First-principles data

the (001) Y4N2Te3 surface (space group P21/c, #14) (outermost layer Te, subsurface 2 Te, from the bulk band edges) was studied in HSE06, where its conduction band minimum below the vacuum level equals 3.28 eV.
Within HSE06, the (110) surface of Li3TaO4 (space group Pmn21) (ending in Li over O and Li, from the bulk band edges) is found to have a conduction band minimum below the vacuum level of 0.54 eV.